Computed values

Within HSE, the Va_{Te}^× defect (next to 6 Sb) in triclinic Ge3Sb2Se3Te3 (space group P1, No. 1) (33-atom cell, from the pure elements) (remark: doubtful: it includes the strain energy of another functional's geometry) is found to have a defect formation energy of 1.4 eV.